First-principles data

gas-phase DEA channel C₃H₈ + e⁻ → C₂H₅ + CH₃⁻, parent molecule: propane
functional: CCSD(T)//ωB97X-D3(BJ)
remark: not checked against measurements
thermochemical threshold energy at 0 K: 3.69 eV

Ti-substituted Pca2₁ HfO₂, 6.25% of cation sites, +3% biaxially strained (111) film, disorder represented by a single Hf₃₀Ti₂O₆₄ SQS, concerted polarization flip, polar and spacer layers exchanging roles
functional: r2SCAN+rVV10
remark: this method missed its lab check; real films switch at far lower fields
intrinsic coercive field from the path's steepest slope (forward): 8.0 MV/cm
intrinsic coercive field from the path's steepest slope (backward): 8.3 MV/cm

ferroelectric NbLiO₃, W-for-Li substitution (W_{Li})
functional: r²SCAN
remark: this charge state isn't settled
distance from the W atom to its nearest neighbour, O (charge +3): 1.85 Å
displacement of the W atom from the lattice site (charge +3): 0.30 Å
distance from the W atom to its nearest neighbour, O (charge +2): 1.96 Å
displacement of the W atom from the lattice site (charge +2): 0.31 Å
distance from the W atom to its nearest neighbour, O (charge +1): 1.96 Å
displacement of the W atom from the lattice site (charge +1): 0.36 Å

gaseous Ru(allyl)Cl(CO)3, name: (allyl)tricarbonylchlororuthenium
functional: ωB97M-V//ωB97X-D3(BJ)
change in the cation's energy on relaxing from the neutral's geometry: -0.82 eV

Pt (space group Fm-3m), Ga on Pt's site at the intrinsic stacking fault on (111)
functional: r²SCAN
remark: not checked against measurements
segregation energy (on the site nearest the fault plane, negative if bound): -0.001 eV
segregation energy (on the lowest site near the fault, negative if bound): -0.033 eV

amorphous 1:1:4 indium-gallium-zinc oxide, Ga atom (bonded to 4 O; 3.75 Å from the defect) at interstitial H (charge -1; as H on metal; nearest metals Zn at 1.7 Å, In at 2.0 Å, Zn at 2.4 Å, Zn at 3.1 Å and Ga at 3.3 Å)
functional: r²SCAN
remark: such values missed their lab check; a learned potential made the glass; usually not the lowest form at this charge
quadrupole coupling C_Q of ⁷¹Ga: 21.4 MHz
field-gradient asymmetry η: 0.62

the reaction Rh(PF3)4* → Rh(PF3)3* + PF3* on Rh(111)
functional: harmonic transition-state theory on r2SCAN+rVV10//rev-vdW-DF2
remark: the same calculation in rev-vdW-DF2 missed its lab check on barriers; the slab's lower magnetic state isn't used
log10 of the forward rate constant in s⁻¹ (200 °C): 11.3
log10 of the forward rate constant in s⁻¹ (300 °C): 11.5
log10 of the forward rate constant in s⁻¹ (400 °C): 11.7

Ca-Hf co-doped wurtzite AlN with 16.7% Ca and 16.7% Hf on the cation sites, film orientation (0001), 0% biaxial strain, single quasi-random Al₃₂Ca₈Hf₈N₄₈ supercell, mono-domain
functional: GGA-PBEsol
remark: the same calculation in r2SCAN+rVV10 missed its lab check
piezoelectric constant d33,f of a clamped film (along its normal): 9.04 pm/V

gas-phase reaction CH3C(CH3)NH → CH3C(CH3)N + H
functional: RPBE//PBE0-D3(BJ)
remark: not checked against measurements
reaction enthalpy at 298 K: 351.5 kJ/mol

surface decomposition of SiClN(CH₃)₂* to SiN(CH₃)₂* + Cl* on the Si termination of CoSi₂(111)
functional: rev-vdW-DF2
remark: not checked against measurements
reaction energy (each species adsorbed separately): 0.30 eV

diamond cubic Si (space group Fd-3m), interstitial Si, charge +1, spin 1/2, about C3v symmetry, nucleus: Si with 4 Si at 2.35 to 2.36 Å, 5.68 Å from the atom with the most spin, mean of 3 alike
functional: r2SCAN on HSE06 geometries
remark: this charge is never the stable one; the isotropic part lacks core polarization
isotropic ²⁹Si hyperfine coupling a: -19.8 MHz
axial ²⁹Si hyperfine coupling b (A∥ = a + 2b): -0.18 MHz

coherent epitaxial Nb film on Mg(0001), 2 ML coverage
functional: r2SCAN+rVV10
work function: 4.19 eV
shortest distance from the first layer to substrate Mg: 3.04 Å
magnitude of the top layer's Hirshfeld spin moment per atom: 0.60 μB
top layer's d-band centre relative to the Fermi level: 1.00 eV

SiH3 adsorbed on Si-terminated tetragonal MoSi2(112) precovered with 19.4 Mo per nm², 1.24 nm² cell
functional: rev-vdW-DF2
remark: this method missed its lab check on clean surfaces; the surface itself rearranges; an adsorbed state may be short-lived
formation energy (against SiH4(g) and H2(g)): -2.57 eV
change in adsorption energy from the clean surface (positive if weaker): -1.79 eV

amorphous InGaZnO4 (cooled at 270 K/ps), O atom (neighbours Ga at 1.91 Å (which has 4 O), Ga at 1.91 Å (3 O), Zn at 2.06 Å (4 O), In at 2.39 Å (6 O); 3.64 Å from the defect) at an O vacancy holding one H (charge 0; as H on metal; the missing O was bonded to 1 In, 1 Ga and 2 Zn; nearest metals Ga at 1.8 Å, Zn at 2.1 Å, In at 2.4 Å, Zn at 2.6 Å and Ga at 2.6 Å)
functional: HSE06 on r2SCAN geometries
remark: a learned potential made the glass; this form is never the stable one in HSE06
net s spin on the atom (in its PAW sphere): 0.004 electrons
net p spin on the atom (in its PAW sphere): 0.046 electrons

Br-atom loss on electron ionization of gaseous RuClBr (products: RuCl⁺ + Br + 2 e⁻)
functional: r2SCAN-D4//ωB97X-D3(BJ)
remark: not checked against measurements
thermochemical threshold energy at 0 K: 11.75 eV

amorphous hydrogenated silicon carbonitride (a-SiCN:H) containing 39 at.% hydrogen (Si₃₆N₂₂C₂₈H₅₄ model), reaction Si-H + H2O → Si-OH + H2 of one molecule with one Si-H bond, at one 1.5 Å bond picked as typical, with the attacked Si bonded to 1 H, 1 N and 2 C, and the leaving H to 1 Si, at the transition state
functional: r2SCAN+rVV10
remark: the glass is a bond-switching model
Bader charge of the attacked Si: 2.84 e
Bader charge of the leaving H: -0.46 e
Bader charge of the molecule's O: -1.34 e
Bader charge of the transferred H: 0.37 e